DFT results

GGA-PBEsol gives calcium titanium trioxide (space group R3m) (remark: doubtful) a min. optical phonon freq. at Γ (imag. as negative) of 18.37 cm-1. SevenNet-0 (machine-learned potential) predicts that La₂YAlO₆ (space group C2/m) has a min. optical phonon freq. at Γ (imag. as negative) of 76.33 cm-1. PET-OMat-S (machine-learned potential) predicts that MnNbGe₂ (space group P2₁) has a min. optical phonon freq. at Γ (imag. as negative) of 94.86 cm-1. GGA-PBE gives SbAuNiSn (space group P3m1) a min. optical phonon freq. at Γ (imag. as negative) of 70.98 cm-1.